Relaxed structures from a DFT study of these cases:
- C on O's site with added F near the interface of amorphous HfO2 on amorphous InGaZnO4
- C on O's site near the interface of amorphous HfO2 on amorphous InGaZnO4

They can include metastable forms and reference structures, such as a clean host or a free molecule. Learned potentials proposed many of the starting structures, and made any amorphous part.

A periodic cell (CGa20Hf40In20O159Zn20, charge +4), relaxed in r2SCAN:
260
Lattice="11 0 0 0 11 0 0 0 26.3517" pbc="T T T"
O 7.841 1.091 0.102
O 6.003 8.438 0.108
In 1.673 9.356 0.252
O 4.362 5.725 0.445
O 5.184 0.101 0.501
Ga 0.796 4.369 0.718
O 3.399 8.322 0.682
In 9.535 2.136 0.926
O 10.305 5.612 0.858
Zn 5.183 2.034 0.965
O 0.173 7.977 1.151
O 7.176 5.501 1.596
Zn 6.966 7.563 1.571
O 7.614 9.795 1.561
In 1.88 1.071 1.93
In 9.683 9.534 1.903
In 4.837 9.59 1.858
O 0.737 10.319 1.906
O 0.703 2.85 1.988
O 1.801 5.408 1.967
Zn 7.206 0.601 2.103
O 3.637 2.208 2.211
Ga 8.964 5.537 2.243
In 3.595 6.663 2.158
O 6.495 2.442 2.405
O 8.747 7.471 2.352
Zn 6.053 4.277 2.548
Ga 0.645 6.815 2.519
O 9.2 3.697 2.611
O 9.151 0.945 2.778
Zn 2.902 3.854 2.817
O 5.338 7.753 2.771
O 3.239 10.516 2.861
O 2.002 7.844 3.187
O 4.521 4.947 3.432
O 5.897 10.871 3.54
O 10.45 5.936 3.643
Ga 1.697 9.65 3.615
Zn 4.303 1.036 3.707
Zn 8.097 2.504 3.717
In 0.065 3.843 3.803
O 10.308 9.292 3.963
O 1.239 0.605 4.143
O 1.986 3.998 4.537
O 7.685 5.827 4.469
In 9.106 7.581 4.53
In 10.195 0.376 4.633
In 5.822 6.963 4.643
Ga 6.866 10.251 4.95
O 3.76 6.807 5.072
O 7.216 8.489 5.059
O 10.213 2.598 5.221
O 6.986 2.921 5.226
O 3.824 1.798 5.448
In 3.663 4.729 5.49
O 2.242 9.462 5.479
O 8.309 0.276 5.556
Ga 7.29 4.612 5.798
In 2.097 0.658 6.083
Zn 5.56 2.001 6.106
Ga 3.152 8.03 6.232
O 5.669 5.373 6.309
O 9.992 7.514 6.429
O 0.052 10.675 6.528
O 6.046 10.99 6.511
Zn 0.483 8.754 6.646
Ga 10.576 3.084 6.953
O 4.845 8.35 7.075
O 8.408 4.637 7.249
Ga 7.795 0.809 7.269
O 10.923 4.812 7.438
O 1.877 7.52 7.448
O 3.091 4.518 7.474
O 1.013 1.954 7.613
Ga 9.51 6.165 7.565
Ga 4.925 10.075 7.616
Zn 5.846 6.727 7.747
O 9.23 2.036 7.826
Zn 1.552 5.686 7.827
O 3.241 10.837 7.752
O 6.56 2.121 7.959
O 7.76 6.962 8.156
In 10.535 0.368 8.399
O 8.409 10.659 8.684
In 7.969 3.463 8.922
O 0.717 9.574 8.936
Ga 3.925 4.568 9.098
In 8.082 8.66 9.145
Zn 5.2 1.543 9.178
Zn 1.928 2.228 9.23
Ga 2.467 10.055 9.246
O 10.371 6.744 9.286
O 5.572 10.663 9.297
O 4.91 6.102 9.356
O 3.869 2.782 9.613
O 3.671 8.754 9.802
O 2.406 5.44 9.978
Ga 0.148 8.267 10.093
O 9.483 3.841 10.322
O 6.525 4.016 10.325
O 2.385 0.482 10.372
O 10.43 0.966 10.37
Ga 3.201 7.076 10.477
O 6.605 8.262 10.573
Ga 5.21 9.381 10.589
Ga 9.829 5.604 10.651
O 9.515 8.996 10.673
O 1.448 2.793 11.027
In 6.328 6.093 11.066
In 8.786 0.203 11.192
O 1.569 7.846 11.17
O 8.397 6.321 11.523
Zn 0.886 0.448 11.614
Ga 1.786 4.501 11.579
In 3.382 2.006 11.731
O 0.146 5.275 11.898
O 4.476 6.906 11.862
Zn 6.873 3.207 12.039
C 5.085 0.627 12.078
O 3.534 4.171 12.213
O 5.015 10.319 12.205
In 10.133 3.129 12.274
O 8.309 1.979 12.428
In 8.868 8.25 12.579
O 0.425 9.827 12.573
O 6.006 1.231 12.661
O 8.024 10.242 12.787
O 10.982 1.439 13.129
O 6.264 4.695 13.101
Ga 3.886 5.728 13.145
Ga 1.244 8.252 13.078
O 2.77 0.911 13.521
O 2.228 6.643 13.533
O 10.594 7.424 13.467
O 1.234 3.85 13.598
O 7.273 7.496 13.587
Zn 7.925 5.709 13.759
O 9.481 4.475 13.899
Zn 6.169 8.92 13.966
Zn 10.568 10.651 14.012
Hf 0.32 5.622 14.181
Hf 7.471 0.881 14.357
Hf 1.431 2.081 14.536
Zn 3.3 10.305 14.555
O 4.468 8.641 14.83
O 4.347 5.688 14.912
O 1.832 8.874 14.92
O 5.742 2.208 14.972
O 9.094 10.893 15.15
Hf 5.741 4.236 15.191
O 6.465 10.422 15.219
O 0.737 0.299 15.631
O 8.373 2.304 15.569
O 7.358 5.222 15.73
Hf 3.112 7.269 15.688
O 10.974 2.767 15.849
O 10.13 5.93 15.83
O 2.777 2.704 15.909
O 1.631 5.734 15.865
Hf 9.23 4.138 16.139
O 4.026 10.859 16.283
Hf 9.913 1.152 16.52
Hf 4.547 1.73 16.616
Hf 5.527 9.358 16.817
Hf 0.931 9.638 16.878
O 5.203 3.859 17.04
O 7.141 8.089 17.05
O 10.43 8.19 17.128
O 4.393 7.731 17.282
O 1.959 7.86 17.316
Hf 0.389 6.394 17.444
Hf 1.759 3.446 17.571
O 10.848 4.318 17.609
O 10.305 10.593 17.792
O 8.364 4.591 17.911
Hf 7.006 6.069 17.913
O 5.808 1.423 18.082
O 9.271 2.005 18.232
Hf 8.789 8.816 18.193
O 2.133 10.334 18.261
O 3.413 2.406 18.372
O 2.02 5.239 18.593
O 7.796 10.512 18.556
O 0.958 2.06 18.688
O 5.059 9.832 18.73
Hf 3.301 8.579 19.059
Hf 5.228 3.308 19.164
O 5.793 5.305 19.193
O 8.11 7.148 19.174
Hf 9.828 3.754 19.32
O 10.501 6.111 19.334
Hf 9.547 0.443 19.657
Hf 2.485 0.904 19.699
O 1.478 7.885 19.817
Hf 6.203 0.266 19.851
O 9.813 9.122 19.959
O 6.795 2.577 20.207
O 4.491 1.328 20.417
Hf 1.285 5.847 20.414
O 8.553 4.748 20.473
O 0.43 0.23 20.611
O 4.117 7.545 20.562
O 2.915 10.008 20.605
O 9.646 2.212 20.739
O 4.201 3.95 20.789
O 0.359 4.075 20.758
Hf 9.166 6.618 20.95
O 8.016 0.209 20.966
Hf 0.598 9.207 21.142
O 2.212 2.067 21.38
O 5.906 9.929 21.516
Hf 4.492 5.811 21.697
Hf 7.475 3.616 21.788
O 0.009 7.045 21.796
Hf 0.315 2.247 21.892
O 7.875 7.844 21.861
O 6.403 5.319 22.137
O 2.41 5.971 22.055
Hf 4.067 2.401 22.327
Hf 4.063 9.309 22.281
Hf 7.829 9.793 22.427
O 1.977 8.744 22.613
O 10.011 9.576 22.599
O 8.802 5.543 22.838
O 3.956 0.281 22.856
O 6.091 2.508 22.917
O 4.956 7.45 23.079
O 8.682 2.857 23.247
O 4.043 4.349 23.231
O 0.552 0.825 23.472
O 0.366 3.406 23.537
Hf 7.159 6.758 23.536
Hf 1.431 7.025 23.512
O 8.455 0.113 24.056
O 7.164 8.777 24.118
O 3.208 2.162 24.306
Hf 9.652 4.391 24.339
Hf 10.339 10.438 24.424
O 3.882 9.322 24.516
O 6.07 0.336 24.583
Hf 7.262 2.017 24.591
O 10.987 6.038 24.584
O 5.789 5.869 24.821
O 2.862 6.41 24.754
Hf 4.08 0.293 24.887
O 0.548 8.641 24.918
Hf 1.164 2.078 25.019
Hf 3.946 4.371 25.208
O 8.393 6.412 25.233
Hf 4.51 7.477 25.311
O 8.174 3.642 25.573
O 5.506 3.083 25.726
Hf 7.224 10.051 25.807
O 10.681 3.333 25.931
Hf 10.08 7.277 25.889
O 9.243 9.259 25.932
O 10.767 0.792 25.961
O 2.2 3.718 26.032
O 2.354 0.426 26.146
Zn 6.881 4.96 26.131

A periodic cell (CGa20Hf40In20O159Zn20, charge +2), relaxed in r2SCAN:
260
Lattice="11 0 0 0 11 0 0 0 26.3517" pbc="T T T"
O 7.848 1.079 0.09
O 6.004 8.419 0.122
In 1.684 9.349 0.241
O 4.36 5.712 0.405
O 5.176 0.102 0.477
Ga 0.83 4.336 0.731
O 3.401 8.299 0.652
O 10.341 5.589 0.849
In 9.551 2.121 0.922
Zn 5.203 2.032 0.99
O 0.184 7.953 1.158
O 7.172 5.455 1.607
Zn 6.935 7.511 1.594
O 7.613 9.777 1.551
In 4.839 9.575 1.831
In 1.896 1.058 1.925
In 9.677 9.514 1.893
O 0.746 10.292 1.903
O 0.701 2.82 1.982
O 1.803 5.353 2.033
Zn 7.241 0.594 2.1
In 3.604 6.612 2.121
O 3.645 2.209 2.237
Ga 8.978 5.504 2.197
O 8.731 7.428 2.34
O 6.534 2.411 2.438
Ga 0.651 6.798 2.539
O 9.197 3.674 2.63
O 9.212 0.891 2.701
Zn 6.135 4.244 2.7
O 5.294 7.732 2.798
O 3.241 10.5 2.851
Zn 2.989 3.849 2.956
O 2.029 7.82 3.172
O 4.572 4.949 3.487
O 5.853 10.841 3.45
Ga 1.713 9.626 3.591
Zn 4.301 1.025 3.732
O 10.442 5.921 3.653
Zn 8.135 2.451 3.817
In 0.09 3.839 3.786
O 10.237 9.24 3.96
O 1.248 0.572 4.127
O 7.591 5.843 4.524
In 9.016 7.547 4.535
In 10.198 0.322 4.595
O 1.99 3.924 4.633
In 5.676 6.915 4.696
Ga 6.796 10.23 4.879
O 7.132 8.471 5.033
O 10.21 2.568 5.161
O 3.614 6.602 5.158
O 8.196 0.435 5.28
O 6.949 3.01 5.257
O 3.797 1.813 5.468
O 2.141 9.395 5.463
In 3.611 4.561 5.75
Ga 7.269 4.675 5.904
In 2.053 0.58 6.09
Zn 5.524 2.022 6.184
Ga 2.974 7.919 6.194
O 5.6 5.343 6.417
O 5.969 10.984 6.397
O 9.86 7.485 6.485
O 10.992 10.71 6.517
Zn 0.347 8.765 6.728
Ga 10.7 2.971 6.886
O 4.699 8.335 6.898
Ga 7.851 0.846 7.069
O 0.155 4.689 7.333
O 8.412 4.814 7.356
O 1.738 7.366 7.417
Ga 9.85 6.005 7.522
Ga 4.837 10.058 7.496
O 1.077 1.876 7.593
O 9.276 2.062 7.739
Zn 5.507 6.755 7.793
O 3.147 10.759 7.768
O 6.618 2.075 7.866
O 3.248 4.226 7.874
Zn 1.762 5.568 8.146
O 8.525 10.488 8.121
In 10.48 0.359 8.486
O 7.213 7.052 8.672
Zn 2.373 2.647 8.769
O 0.599 9.451 8.807
In 7.951 3.412 8.868
O 5.683 10.376 9.117
In 7.87 8.903 9.173
Ga 2.35 9.914 9.221
O 10.353 6.549 9.289
O 4.655 6.137 9.476
Zn 5.944 1.319 9.591
O 4.26 2.388 9.642
Ga 4.409 4.287 9.73
O 3.637 8.648 9.688
Ga 0.057 8.157 10.032
O 2.145 5.572 10.081
O 6.355 4.215 10.174
O 10.03 0.87 10.44
O 9.26 3.804 10.394
Ga 5.098 9.347 10.533
O 2.145 0.026 10.609
In 6.492 6.426 10.644
Ga 3.146 7.051 10.562
O 9.442 8.813 10.576
O 1.704 2.715 10.654
Ga 9.753 5.554 10.739
O 6.674 8.561 10.936
In 8.034 0.752 11.139
O 1.513 8.001 11.159
In 3.291 1.557 11.444
Zn 0.478 0.279 11.544
Ga 1.817 4.338 11.504
O 3.767 4.299 11.704
O 8.314 6.204 11.651
O 0.085 4.998 11.89
O 4.576 7.114 11.933
Zn 6.723 3.578 11.995
C 5.011 0.403 12.274
O 4.842 10.068 12.25
In 9.899 3.139 12.368
In 9.001 8.635 12.627
O 7.96 2.336 12.709
O 0.06 9.74 12.714
O 8.303 10.687 12.944
Ga 4.178 5.615 12.993
O 5.78 0.883 13.097
O 0.002 1.563 13.087
Ga 1.164 8.242 13.059
O 6.064 4.906 13.178
O 10.588 7.258 13.335
Zn 5.75 8.38 13.327
O 1.612 3.865 13.447
O 2.757 0.81 13.458
O 2.27 6.64 13.465
Zn 7.978 5.941 13.682
O 7.485 7.817 13.726
O 9.552 4.534 13.944
Zn 10.312 10.899 14.006
Hf 0.438 5.573 14.106
Hf 1.576 2.103 14.439
Zn 3.249 10.238 14.492
Hf 7.469 1 14.553
O 4.569 8.634 14.821
O 1.825 8.84 14.829
O 4.279 5.682 14.855
O 5.802 2.439 15.112
Hf 5.766 4.4 15.316
O 9.039 10.983 15.423
O 0.751 0.343 15.585
O 8.539 2.435 15.622
O 7.467 5.341 15.584
Hf 3.096 7.238 15.6
O 2.968 2.664 15.821
O 0.202 2.889 15.789
O 10.273 6.024 15.784
O 6.287 10.962 15.773
O 1.714 5.654 15.883
Hf 9.239 4.311 16.101
O 3.775 10.732 16.292
Hf 4.644 1.478 16.536
Hf 10.066 1.297 16.59
Hf 5.549 9.289 16.705
Hf 0.93 9.694 16.835
O 7.125 8.06 17.092
O 10.445 8.236 17.147
O 1.964 7.9 17.229
O 5.49 4.39 17.278
O 4.385 7.646 17.264
Hf 1.798 3.47 17.406
Hf 0.435 6.428 17.426
O 10.836 4.343 17.598
O 10.351 10.66 17.821
O 8.32 4.715 17.895
O 5.843 1.553 18.092
Hf 6.842 6.081 18.05
Hf 8.793 8.813 18.205
O 9.281 2.045 18.288
O 3.472 2.45 18.262
O 2.086 10.316 18.296
O 1.01 2.019 18.477
O 2.038 5.232 18.554
O 5.065 9.875 18.616
O 7.83 10.514 18.616
Hf 3.316 8.611 18.983
Hf 5.208 3.347 19.156
O 8.08 7.191 19.224
Hf 9.808 3.823 19.301
O 10.515 6.131 19.317
Hf 2.488 0.938 19.631
O 5.744 5.462 19.576
Hf 9.539 0.473 19.664
Hf 6.218 0.29 19.811
O 1.518 7.871 19.768
O 9.848 9.093 19.963
O 6.777 2.612 20.21
O 4.483 1.334 20.364
Hf 1.323 5.83 20.371
O 8.542 4.796 20.47
O 4.162 7.667 20.545
O 0.421 0.272 20.588
O 2.896 10.035 20.579
O 0.378 4.069 20.71
O 9.626 2.268 20.756
O 4.136 3.918 20.767
Hf 9.197 6.66 20.936
O 8.015 0.252 20.994
Hf 0.652 9.226 21.084
O 2.208 2.063 21.338
Hf 4.612 5.822 21.537
O 5.925 9.941 21.469
Hf 7.525 3.596 21.786
O 0.063 7.041 21.772
Hf 0.318 2.261 21.878
O 7.896 7.851 21.88
O 2.499 6.003 21.971
O 6.444 5.269 22.212
Hf 4.088 9.287 22.219
Hf 4.078 2.4 22.297
Hf 7.834 9.804 22.422
O 1.998 8.749 22.588
O 10.032 9.588 22.573
O 3.974 0.277 22.826
O 8.859 5.548 22.826
O 6.117 2.486 22.905
O 5.002 7.434 23.027
O 4.084 4.337 23.183
O 8.711 2.854 23.274
Hf 1.478 7.007 23.444
O 0.563 0.829 23.452
O 0.384 3.416 23.526
Hf 7.196 6.738 23.541
O 8.471 0.103 24.053
O 7.169 8.773 24.124
O 3.222 2.164 24.287
Hf 9.66 4.413 24.357
Hf 10.36 10.427 24.399
O 3.913 9.308 24.481
O 6.086 0.325 24.567
Hf 7.28 2.01 24.586
O 0.043 6.038 24.569
O 2.899 6.384 24.704
O 5.827 5.878 24.831
Hf 4.094 0.279 24.853
O 0.574 8.64 24.901
Hf 1.171 2.074 25
Hf 3.941 4.363 25.147
O 8.455 6.388 25.215
Hf 4.533 7.466 25.271
O 8.175 3.644 25.582
O 5.514 3.09 25.738
Hf 7.234 10.037 25.804
O 10.786 0.78 25.941
O 10.695 3.32 25.928
Hf 10.125 7.271 25.869
O 9.263 9.245 25.922
O 2.207 3.715 26.009
O 2.369 0.417 26.13
Zn 6.79 4.863 26.172

A periodic cell (CGa20Hf40In20O159Zn20, charge +3, net moment 1 μB), relaxed in r2SCAN:
260
Lattice="11 0 0 0 11 0 0 0 26.3517" pbc="T T T"
O 7.876 1.067 0.079
O 6.046 8.439 0.101
In 1.718 9.352 0.23
O 4.406 5.705 0.444
O 5.2 0.114 0.478
Ga 0.883 4.362 0.716
O 3.433 8.3 0.659
In 9.56 2.169 0.87
O 10.402 5.629 0.897
Zn 5.222 2.039 0.964
O 0.221 7.986 1.141
O 7.655 9.784 1.547
O 7.216 5.489 1.604
Zn 6.998 7.55 1.562
In 4.854 9.585 1.812
In 1.905 1.073 1.895
In 9.718 9.546 1.866
O 0.761 10.318 1.885
O 0.76 2.86 1.988
O 1.851 5.385 2.01
Zn 7.256 0.612 2.053
In 3.621 6.648 2.135
O 3.67 2.204 2.205
Ga 9.009 5.541 2.231
O 8.782 7.468 2.345
O 6.552 2.447 2.405
Ga 0.665 6.802 2.505
O 9.241 3.708 2.615
Zn 6.1 4.278 2.591
O 9.215 0.947 2.689
O 5.352 7.75 2.758
O 3.241 10.493 2.835
Zn 2.97 3.839 2.883
O 2.022 7.838 3.176
O 5.879 10.861 3.422
O 4.572 4.944 3.485
Ga 1.691 9.644 3.583
Zn 4.284 0.997 3.691
Zn 8.142 2.494 3.734
O 10.481 5.955 3.676
In 0.113 3.862 3.782
O 10.311 9.29 3.951
O 1.254 0.616 4.112
O 7.69 5.891 4.483
In 9.095 7.603 4.525
In 10.208 0.382 4.57
O 2.018 3.978 4.591
In 5.788 6.98 4.636
Ga 6.847 10.276 4.839
O 3.72 6.765 5.087
O 7.199 8.525 5.053
O 10.236 2.608 5.177
O 7.016 3.038 5.228
O 8.232 0.455 5.303
O 3.797 1.785 5.416
O 2.153 9.456 5.467
In 3.666 4.714 5.584
Ga 7.327 4.716 5.838
Zn 5.538 2.098 5.999
In 2.046 0.662 6.072
Ga 3.028 8.002 6.181
O 5.996 0.064 6.344
O 5.678 5.433 6.331
O 9.857 7.576 6.521
O 10.993 10.736 6.504
Zn 0.41 8.811 6.687
Ga 10.635 3.035 6.907
O 4.721 8.43 6.954
Ga 7.783 0.893 7.068
O 8.446 4.808 7.308
O 0.109 4.746 7.368
O 1.772 7.441 7.396
Ga 4.846 10.167 7.441
Ga 9.806 6.074 7.525
O 1.008 1.927 7.616
O 3.265 4.465 7.641
Zn 5.6 6.835 7.694
O 3.164 10.869 7.749
O 9.204 2.105 7.756
O 6.537 2.179 7.837
Zn 1.724 5.622 8.031
O 8.451 10.56 8.182
In 10.438 0.365 8.428
O 7.329 6.959 8.588
In 7.886 3.483 8.847
O 0.672 9.561 8.869
In 7.969 8.814 9.051
O 5.637 10.669 9.053
Zn 5.308 1.552 9.177
Zn 1.927 2.281 9.205
Ga 4.078 4.529 9.33
O 10.356 6.626 9.279
Ga 2.407 10.083 9.264
O 4.664 6.326 9.384
O 3.891 2.674 9.691
O 3.655 8.838 9.85
Ga 0.067 8.251 10.031
O 6.213 4.232 10.082
O 2.393 5.465 10.084
O 2.236 0.483 10.418
O 10.131 0.94 10.386
O 9.098 3.896 10.482
Ga 5.198 9.63 10.507
In 6.448 6.437 10.561
Ga 3.192 7.145 10.561
O 9.434 8.899 10.554
Ga 9.667 5.652 10.708
O 6.65 8.579 10.732
O 1.35 2.864 10.95
In 8.229 0.636 11.146
O 1.504 7.932 11.131
Zn 0.611 0.51 11.595
O 8.253 6.372 11.603
In 3.23 2.032 11.7
Ga 1.678 4.532 11.664
Zn 6.721 3.502 11.821
O 10.981 5.249 11.903
O 5.139 1.034 12.03
O 4.55 7 11.988
O 3.515 4.126 12.082
C 5.024 10.764 12.086
In 9.844 3.212 12.414
In 8.725 8.488 12.524
O 7.837 2.206 12.637
O 0.159 9.877 12.567
O 8.041 10.534 12.893
Ga 4.391 5.426 12.973
Ga 1.043 8.307 13.01
O 10.747 1.543 13.156
O 6.131 4.732 13.162
O 4.815 10.162 13.189
O 2.532 1 13.337
O 10.407 7.457 13.424
O 2.026 6.667 13.471
Zn 5.527 8.243 13.504
O 1.183 3.907 13.57
O 7.273 7.694 13.714
Zn 7.814 5.861 13.777
Zn 10.211 10.746 13.949
O 9.374 4.575 13.96
Hf 0.201 5.692 14.172
Zn 3.132 10.45 14.361
Hf 1.333 2.142 14.53
Hf 7.317 0.948 14.563
O 1.909 8.917 14.66
O 4.23 5.569 14.802
O 5.587 2.293 15.01
O 4.659 8.316 15.214
Hf 2.961 7.164 15.325
O 8.865 10.869 15.327
Hf 5.663 4.261 15.404
O 0.604 0.31 15.512
O 8.316 2.352 15.622
O 7.334 5.239 15.666
O 6.073 10.886 15.748
O 1.599 5.68 15.836
O 2.793 2.628 15.864
O 10.932 2.792 15.876
O 10.138 5.991 15.914
Hf 9.152 4.238 16.212
O 3.342 10.776 16.216
Hf 9.881 1.142 16.541
Hf 4.52 1.338 16.564
Hf 5.773 9.078 16.791
Hf 1.21 9.76 16.801
O 7.446 8.086 16.922
O 2.324 7.908 17.124
O 10.737 8.26 17.125
O 5.352 4.248 17.314
Hf 1.764 3.378 17.543
Hf 0.539 6.413 17.467
O 10.869 4.332 17.638
O 5.003 7.414 17.819
O 10.439 10.621 17.794
O 5.841 1.491 18.049
O 8.268 4.629 17.954
Hf 6.724 6.132 18.132
Hf 8.983 8.772 18.149
O 9.296 2.011 18.256
O 3.458 2.307 18.284
O 2.141 10.266 18.417
O 5.082 9.924 18.549
O 7.934 10.441 18.548
O 2.088 5.179 18.558
O 1.008 2.006 18.693
Hf 3.506 8.516 19.039
Hf 5.214 3.238 19.176
O 8.083 7.198 19.189
Hf 9.812 3.798 19.311
O 10.556 6.126 19.315
Hf 9.651 0.447 19.639
Hf 2.547 0.862 19.715
O 5.809 5.317 19.665
O 1.634 7.784 19.692
Hf 6.297 0.267 19.774
O 9.954 8.973 19.958
O 6.834 2.518 20.175
O 4.549 1.297 20.382
Hf 1.366 5.788 20.399
O 8.607 4.795 20.528
O 0.484 0.195 20.629
O 4.255 7.608 20.643
O 2.998 9.948 20.619
O 9.673 2.225 20.736
O 0.405 4.051 20.726
O 4.147 3.853 20.793
O 8.106 0.186 20.924
Hf 9.24 6.695 20.918
Hf 0.758 9.145 21.052
O 2.257 2.014 21.397
O 5.98 9.943 21.45
Hf 4.662 5.738 21.591
Hf 7.53 3.555 21.746
O 0.143 7.035 21.749
O 7.896 7.846 21.849
Hf 0.361 2.243 21.871
O 2.542 5.953 21.994
Hf 4.119 2.358 22.329
O 6.506 5.228 22.265
Hf 4.171 9.25 22.259
Hf 7.896 9.793 22.398
O 2.066 8.707 22.596
O 10.073 9.56 22.568
O 4.027 0.247 22.842
O 6.157 2.44 22.886
O 8.951 5.649 22.856
O 5.078 7.412 23.083
O 8.725 2.894 23.243
O 4.149 4.311 23.211
O 0.605 0.828 23.456
O 0.417 3.409 23.514
Hf 7.25 6.742 23.546
Hf 1.533 6.983 23.462
O 8.52 0.125 24.025
O 7.26 8.772 24.117
O 3.267 2.14 24.304
Hf 9.714 4.417 24.323
Hf 10.405 10.427 24.373
O 3.953 9.287 24.503
O 6.128 0.309 24.567
Hf 7.314 1.999 24.573
O 0.095 6.03 24.594
O 2.952 6.362 24.719
Hf 4.131 0.26 24.866
O 5.883 5.862 24.86
O 0.616 8.637 24.89
Hf 1.213 2.081 24.999
Hf 4.016 4.357 25.178
O 8.485 6.366 25.265
Hf 4.582 7.446 25.289
O 8.27 3.599 25.6
O 5.587 3.074 25.715
Hf 7.287 10.035 25.787
O 10.807 0.814 25.931
O 10.762 3.364 25.919
Hf 10.165 7.277 25.869
O 9.311 9.258 25.915
O 2.275 3.704 26.024
O 2.393 0.406 26.125
Zn 6.945 4.899 26.146
